HSE06 gives Ca₈Pd₃Au₃Zn₂ (space group Fmm2) (remark: doubtful: it includes the strain energy of another functional's geometry) a Ca₄Au₃Zn–Ca₄Pd₃Zn mixing energy (Pmm2 endmembers as reference) of -9.653 meV atom⁻¹.